HSE predicts that Se_S (site 4 of 4) in Sc5S7 (C2/m) (1 out of 21) (remark: doubtful: it includes the strain energy of another functional's geometry) has a substitution energy of 0.5 eV. r2SCAN+SOC gives Sn_Sb in YScSb2 (R-3m) (1 out of 14) (remark: doubtful: it includes the strain energy of another functional's geometry) a substitution energy of 1.4 eV. HSE gives Au substituting for Ni (12-fold site) in LaNi6Cu6 (C2/m) (1 in 12) a substitution energy of -0.5 eV. r2SCAN-L predicts that Sn_In in Ti2InN MAX phase (1 out of 8) (remark: doubtful: it includes the strain energy of another functional's geometry) has a substitution energy of 0.1 eV. r2SCAN+SOC predicts that Re_W in W2B (I4/mcm) (1 out of 16) has a substitution energy of 0.1 eV. r²SCAN gives Ni_Ta in TaTe4 (C2/c) (1 out of 6) (remark: doubtful) a substitution energy of 2.0 eV. rVV10 gives Ga_Mo (site 2 of 2) in Mo3VSe8 (P-6m2) (1 out of 9) a substitution energy of 3.5 eV. HSE gives Ag_Au in L12 Au3Cu (1 out of 24) a substitution energy of 0.0 eV.